First-principles data

compound, symmetry, system, theory, remark, net magnetic moment of the vacancy supercell relative to the pristine supercell [Bohr magnetons]
As4 Mg11 Se5, No. 166, neutral Se vacancy, DFT (r2SCAN), -, 0.00
Ba1 Sc2 Se4, No. 62, neutral Se vacancy, DFT (r2SCAN), -, 1.09
As2 Ca9 S6, No. 62, neutral S vacancy, DFT (r2SCAN), -, 0.00
B1 N3 Sr3, No. 123, neutral N vacancy, DFT (r2SCAN), -, 0.00
Cu1 Ga2 Rh3, No. 164, neutral Cu vacancy, DFT (r2SCAN), -, 0.00
Fe3 Na3 O12 Te2, No. 230, neutral O vacancy, r²SCAN+rVV10, -, 0.00
Al2 Ni7 Pd1, No. 83, neutral Al vacancy, DFT (r2SCAN), -, 1.56
DAG (Dy3Al5O12), -, neutral O vacancy, DFT (r2SCAN), 4f moments left out, 0.00
Ge1 O6 Sr1 Te1, No. 149, neutral O vacancy, DFT (r2SCAN), -, 0.00
Au6 Ba5, No. 65, neutral Ba vacancy, DFT (r2SCAN), -, 0.00
Co1 Ir3 Tc6, No. 11, neutral Co vacancy, DFT (r2SCAN), -, 1.55
MgSi2C2, R-3m, neutral Si vacancy, DFT (r2SCAN), -, 0.00
Zr2ON2, Ibca, neutral N vacancy, DFT (r2SCAN), unsure, 0.00
N4 O1 Ti8, No. 115, neutral N vacancy, DFT (r2SCAN), -, 0.00
Co1 Mg1 S2, No. 122, neutral S vacancy, DFT (r2SCAN), -, 0.00
N4 Na6 W1, No. 137, neutral N vacancy, DFT (r2SCAN), -, 1
Ag1 In1 Te3 Zn1, No. 8, neutral Ag vacancy, r²SCAN+rVV10, -, 0.00
Ca1 Sn2 Te3, No. 164, neutral Ca vacancy, DFT (r2SCAN), -, 0.00
Ir1 O6 Os2, No. 60, neutral O vacancy, DFT (r2SCAN), -, 0.01
TaPd2, Immm, neutral Pd vacancy, DFT (LDA), -, 0.00
MnTi2N3, I4/mmm, neutral N vacancy, DFT (r2SCAN), -, 0.06
Li5InAs2Te, I-4m2, neutral Te vacancy, r²SCAN+rVV10, -, 0.00
Ga2 O9 Pr4, No. 14, neutral O vacancy, DFT (r2SCAN), 4f moments left out, 0.00
C1 Ge1 Mo2, No. 194, neutral Ge vacancy, DFT (r2SCAN), -, 0.00
Cu2InGaTe2Se2, C2, neutral Cu vacancy, r²SCAN+rVV10, -, 0.00
Ag2 As2 Cu1 Na3, No. 12, neutral Ag vacancy, DFT (r2SCAN), -, 0.00
Mg2CoNiIr2, Ama2, neutral Mg vacancy, DFT (r2SCAN), -, 0.22
MgTiO3, P21/c, neutral O vacancy, DFT (r2SCAN), -, 0.00
Al1 Cu1 Ge2 P4, No. 7, neutral Cu vacancy, DFT (r2SCAN), -, 0.00
Ac3 Bi1 S3, No. 198, neutral S vacancy, r²SCAN+rVV10, -, 0.00
As3 O12 Rb1 Th2, No. 15, neutral O vacancy, DFT-PBEsol, -, 0.00
Ag2HgSnTe4, I-42m, neutral Hg vacancy, r²SCAN+rVV10, -, 0.00